DFT results

CuSnF5 (C2/c, no. 15) | r²SCAN (remark: without LO-TO splitting) | ω_max(Γ): 570 cm⁻¹
NiSiSe3 (C2/m) | r2SCAN+rVV10 (remark: without LO-TO splitting) | ω_max(Γ): 476 cm⁻¹